Computed values

Calculations on BaB6 in Pm-3m, #221 with r2SCAN (remark: doubtful: so small a gap may close between the k-points) yield a calculated band gap of 0.02 eV.
Calculations on Hf2Zr2S7Se in Cm, #8 with HSE06+D3(BJ) yield a calculated band gap of 1.59 eV.